Calculated properties

CrBr$_{3}$(0001) [R$\bar{3}$] grown on MoSe$_{2}$(0001) [P6$_{3}$/mmc] by r²SCAN+rVV10 -> work of separation 0.246 J/m², shortest distance across 3.61 Å, interface dipole 0.138 eV
Cu(110) contact to 1L MoTe$_{2}$ by r²SCAN+rVV10 with HSE06 band edges (remark: this method failed a lab check: a barrier's change between two contacts, against spectra) -> electron barrier 0.492 eV, hole barrier 0.884 eV
NaCl(100) [Fm$\bar{3}$m] grown on BN(0001) [P6$_{3}$/mmc] by r²SCAN+rVV10 -> work of separation 0.240 J/m², shortest distance across 3.39 Å, interface dipole 0.261 eV
film of MgF$_{2}$(100) [P4$_{2}$/mnm] on MgSb$_{2}$O$_{6}$(100) [P4$_{2}$/mnm] by r²SCAN+rVV10 with HSE06 band edges -> valence offset (film less substrate) -2.47 eV, conduction offset (film less substrate) 3.89 eV
film of InSe(0001) [P6$_{3}$/mmc] on La$_{2}$O$_{3}$(0001) [P$\bar{3}$m1], lattice match 3 by r²SCAN+rVV10 with HSE06 band edges -> valence offset (film less substrate) 0.752 eV, conduction offset (film less substrate) -3.40 eV
HfPt gate on a-HfSiO$_{4}$ by r2SCAN meta-GGA (remark: a learned potential made the glass; this method failed a lab check: effective work function on HfO₂) -> effective work function 4.12 eV
KY$_{2}$NiC$_{5}$ (Pmn2$_{1}$) by r2SCAN meta-GGA -> bulk modulus 74 GPa
film of ZnTe(111)A [F$\bar{4}$3m] on CaMg$_{2}$As$_{2}$(0001) [P$\bar{3}$m1], lattice match 3 by r²SCAN+rVV10 with HSE06 band edges -> valence offset (film less substrate) -0.162 eV, conduction offset (film less substrate) 0.0292 eV
interface of In$_{0.1875}$Ga$_{0.8125}$As$_{0.25}$Sb$_{0.75}$ with Al$_{0.5}$Ga$_{0.5}$As$_{0.1875}$Sb$_{0.8125}$, coherently strained to (001)-oriented GaSb by HSE06 with spin–orbit coupling -> electron barrier from the first layer into the second 0.613 eV, hole barrier from the first layer into the second 0.196 eV, calculated first layer's gap 0.313 eV, calculated second layer's gap 1.12 eV
RbBr(100) [Fm$\bar{3}$m] grown on Sr$_{2}$SnS$_{4}$(010) [Ama2] by r²SCAN+rVV10 -> work of separation 0.309 J/m², shortest distance across 2.98 Å, interface dipole -0.134 eV
Fm-3m Al(111) on P-3m1 Sm2O2S(0001), fit 2 by r²SCAN+rVV10 -> shortest distance across 1.89 Å, interface dipole 1.70 eV
Fd-3m Ag2MoO4(111) on R-3m MgAl2Se4(0001) by r²SCAN+rVV10 -> work of separation 0.408 J/m², shortest distance across 2.53 Å, interface dipole 1.67 eV
amorphous BeHfO3 on GaN by dielectric-dependent PBE0 (remark: a learned potential made the glass) -> calculated insulator gap 6.54 eV
Tl on BP(110) by r²SCAN with HSE06 band edges (remark: this method failed a lab check: a barrier's change between two contacts on one III–V crystal; this method failed a lab check: a barrier's change between two nitrides or other such compounds on Si or Ge) -> electron barrier 1.41 eV, hole barrier 0.535 eV
Im-3m Cr(100) on Fm-3m CaS(100) by r²SCAN+rVV10 with HSE06 band edges (remark: this method failed a lab check: a barrier's change between two metals on one substrate) -> electron barrier 0.166 eV, hole barrier 3.23 eV
P4/nmm CaHCl(001) on I-42d CuBSe2(101) by r²SCAN+rVV10 -> work of separation 0.241 J/m², shortest distance across 2.46 Å, interface dipole -0.509 eV